1. (010) 180° DW in polar Pca21-phase ZrO2, tetragonal displacement pattern conserved, zero shift between polar layers, (ε_a, ε_b) = (-1.5%, 0%) perpendicular to P: r2SCAN (remark: not checked against measurements) wall energy 278.7 mJ/m², barrier for the whole wall to move one step (with oxygen staying in its cation tetrahedron) 38.6 mJ/m², change in polarization across the wall (with oxygen staying in its cation tetrahedron) 108.4 μC/cm²
2. the gas-phase dissociation Ni(OAc)⁺ → Ni + OAc⁺ (rearranged): ωB97M-V//ωB97X-D3(BJ) (remark: not checked against measurements) dissociation energy at 0 K 3.79 eV
3. tricarbonyl(1,3-cyclohexadiene)ruthenium adsorbed on Si(100)-(2×1), with one Cl on each dimer atom, coverage 0.85 × 10¹⁴ cm⁻², molecular state: r²SCAN+rVV10 shortest nonbonded distance from adsorbate Ru to surface Cl 3.75 Å
4. pristine Cu(111), Al atom (bonded to Cl, and to 3 Cu of the surface) of intact adsorbed AlCl, adsorbed at an areal density of 1.14/nm²: PBEsol ΔSCF on r²SCAN+rVV10 geometries (remark: not checked against measurements) core-level Al 2p3/2 binding-energy shift (relative to Al bonded to Cl in gaseous aluminium monochloride, after adding the adsorbate-free surface's work function) -3.70 eV
5. CH3CH2CH3 adsorbed on Si-terminated MnP-type RhSi(011) (axes b < a < c): rev-vdW-DF2 C-C bond length within the adsorbate 1.52 Å
6. GaP (gallium(III) phosphide) [F-43m, #216], Tl_Ga at the (111) CTB, rotational twin, defect charge q = 0: PBEsol on rescaled r²SCAN geometries (VASP) (remark: not checked against measurements) segregation energy (on the site nearest the fault plane, negative if bound) -0.030 eV
7. amorphous indium gallium zinc oxide with an atomic ratio of In:Ga:Zn = 2:1:1, Zn atom (bonded to 4 O; 3.88 Å from the defect) at an O vacancy holding one H (charge -1; as H on metal; the missing O was bonded to 2 In and 1 Ga; nearest metals Ga at 1.5 Å, In at 1.7 Å, In at 2.3 Å, Ga at 3.8 Å and In at 3.9 Å): r2SCAN (remark: not checked against measurements; a learned potential made the glass; metals trap two of the electrons, and in HSE06 such forms are almost never as stable as charge +1; without the cell's charged background, about 0.2 eV higher per unit of positive charge; with the core hole its sign may differ) initial-state Zn 1s binding-energy shift (relative to its element's mean in the defect-free film) 0.01 eV, initial-state Zn 1s binding-energy shift (relative to the same atom without the defect) -0.12 eV
8. Ti(CH2)(CH3)(ads) → Ti(CH3)(ads) + CH2(ads) on mixed-terminated (N/Ti) TiN(100): optB88-vdW//rev-vdW-DF2 (remark: this method puts whole depositions too far uphill) reaction energy (each species adsorbed separately) 1.97 eV
9. [WOF5(OH)]²⁻ anion in water, seven-coordinate pentagonal bipyramid, singlet spin state: B3LYP-D4/C-PCM with no outer waters O-H bond length of the most positive H 0.969 Å, zero-point energy 71.5 kJ/mol, coordination number of W 7
10. bare C54-TiSi2(001), I atom (bonded to Si, and to Ti of the surface; one of 2 alike) of intact adsorbed SiH2I2, coverage 0.64 per nm²: RPBE ΔSCF on r²SCAN+rVV10 geometries (remark: its lab check passed, but had no case like this; the thin slab distorts; the surface is metastable, as it has a lower form; at best metastable, as a reacted form is lower) core-level I 3d5/2 binding energy (from the Fermi level, calibrated to one measured line) 620.78 eV
11. amorphous In-Ga-Zn oxide (In:Ga:Zn = 5:1:6), O atom (bonded to 4 In; 3.10 Å from the defect) at an O vacancy (charge +2; the missing O was bonded to 2 In and 1 Zn; nearest metals Zn at 2.1 Å, In at 2.4 Å, In at 2.4 Å, Zn at 3.0 Å and In at 3.3 Å): HSE06 on r²SCAN geometries (remark: such values missed their lab check; a learned potential made the glass; includes a lasting rearrangement of the glass) quadrupole coupling C_Q of ¹⁷O -2.25 MHz
12. CaAu [Cmcm, #63], r2SCAN-relaxed structure, a < c < b: r²SCAN with spin–orbit coupling ballistic conductance per area (across the (111) plane) 0.552 ×10¹⁵ S/m²